Simulation summary

According to HSE, Ba_Si in zirconium silicate (I4_1/amd, No. 141) has a distance from the Ba atom to its nearest neighbour, O (charge +3) of 2.36 Å, a displacement of the Ba atom from the lattice site (charge +3) of 0.94 Å, a distance from the Ba atom to its nearest neighbour, O (charge +1) of 2.32 Å, a displacement of the Ba atom from the lattice site (charge +1) of 0.83 Å, a distance from the Ba atom to its nearest neighbour, O (charge 0) of 2.27 Å and a displacement of the Ba atom from the lattice site (charge 0) of 0.86 Å.
According to r²SCAN, Ba_Zr in HZO (P-1, No. 2) (an ordered alloy) has a distance from the Ba atom to its nearest neighbour, O (charge +4) of 2.43 Å, a displacement of the Ba atom from the lattice site (charge +4) of 0.43 Å, a distance from the Ba atom to its nearest neighbour, O (charge 0) of 2.37 Å, a displacement of the Ba atom from the lattice site (charge 0) of 0.63 Å, a distance from the Ba atom to its nearest neighbour, O (charge -1) of 2.38 Å and a displacement of the Ba atom from the lattice site (charge -1) of 0.44 Å.